DFT results

According to r²SCAN+SOC, neutral $\mathrm{V_{Ge}}$ (next to 5 Ge and 5 Mo) in monoclinic ordered MoSi$_{0.5}$Ge$_{1.5}$ (space group Cm) (36-atom cell, from the pure elements) (remark: doubtful: it includes the strain energy of another functional's geometry) has a defect formation energy of 1.8 eV. According to r²SCAN+rVV10, neutral $\mathrm{V_{Ta}}$ (next to 3 S and 3 Se) in trigonal ordered TaMoS$_{1.5}$Se$_{2.5}$ (space group P3m1) (36-atom cell, from the pure elements) has a defect formation energy of 4.3 eV. At the r²SCAN+D3(BJ)-ATM level, a neutral Pt vacancy (site 1 of 4) in Ti2Pt9Zn (space group P4/mmm) (24-atom cell, from the pure elements) shows a defect formation energy of 1.8 eV. According to DFT-PBEsol, neutral $\mathrm{V_{O}}$ (site 1 of 3) in orthorhombic Al$_2$O$_4$Sn (space group Ama2) (42-atom cell, from the pure elements) has a defect formation energy of 5.6 eV.